Calculated properties

- tetragonal La2Rh3AuGa4 (P-4m2): DFT (r2SCAN) Rh–Ga nearest-neighbor distance 2.50 angstrom, Au–Ga nearest-neighbor distance 2.56 angstrom, La–Ga nearest-neighbor distance 3.29 angstrom
- tetragonal Fe2ZnAl3 (P4/mmm): DFT (r2SCAN) Fe–Al nearest-neighbor distance 2.44 angstrom, Zn–Al nearest-neighbor distance 2.68 angstrom
- tetragonal La6Ir4Pd (I-42m): DFT (r2SCAN) La–Pd nearest-neighbor distance 2.93 angstrom, Ir–Pd nearest-neighbor distance 2.98 angstrom, La–Ir nearest-neighbor distance 2.99 angstrom
- triclinic Na2Mg(SeO4)2·2H2O (P-1): DFT (r2SCAN) H–O nearest-neighbor distance 0.98 angstrom, Se–O nearest-neighbor distance 1.63 angstrom, Mg–O nearest-neighbor distance 2.03 angstrom, Na–O nearest-neighbor distance 2.36 angstrom
- cubic MgZr3C (Pm-3m): DFT (r2SCAN) Zr–C nearest-neighbor distance 2.30 angstrom, Mg–Zr nearest-neighbor distance 3.25 angstrom
- monoclinic Cs2TaI4Br2 (C2/m): r²SCAN+rVV10 Ta–Br nearest-neighbor distance 2.52 angstrom, Ta–I nearest-neighbor distance 2.83 angstrom, Cs–Br nearest-neighbor distance 3.88 angstrom
- orthorhombic YSc3P4 (Cmmm): DFT (r2SCAN) Sc–P nearest-neighbor distance 2.65 angstrom, Y–P nearest-neighbor distance 2.76 angstrom
- YbSeO4 (Cmcm): DFT (r2SCAN) Se–O nearest-neighbor distance 1.67 angstrom, Yb–O nearest-neighbor distance 2.32 angstrom